First-principles data

Mg6Sb3As in Cm; GGA-PBEsol; polycrystalline shear wave velocity 1.917 km s⁻¹; elastic Debye temperature θD 220.7 K
Zn₂SSe in P3m1, trigonal, -1.5% biaxial strain in the (0001) plane; GGA-PBEsol; polycrystalline shear wave velocity 2.492 km s⁻¹; elastic Debye temperature θD 304.9 K
CuRh in P4/mmm, tetragonal; PET-OMAD-S (machine-learned potential); polycrystalline shear wave velocity 2.549 km s⁻¹; elastic Debye temperature θD 367.3 K